Simulation summary

o-hafnium oxide (space group Pca2_1, no. 29), O–Si defect pair (O_i–Si_Hf), charge +1, spin 1/2, about C1 symmetry, nucleus: O with 4 Hf at 2.10 to 2.27 Å, 3.47 Å from the atom with the most spin
functional: r2SCAN on HSE06 geometries
remark: the electron may be partly the host's own
nuclear quadrupole coupling constant of ¹⁷O: -1.40 MHz
Voronoi spin population of the atom: 0.038 electrons

θ-alumina (space group C2/m, no. 12), Mg–Mg defect pair (MgAl–MgAl), charge +1, spin 3/2, on the Al site with 4 O at a mean 1.77 Å and the Al site with 6 O at a mean 1.93 Å, about C1 symmetry, nucleus: O with 3 Al at 1.79 to 1.97 Å, 4.74 Å from the atom with the most spin
functional: r2SCAN on HSE06 geometries
nuclear quadrupole coupling constant of ¹⁷O: -2.00 MHz
Voronoi spin population of the atom: 0.283 electrons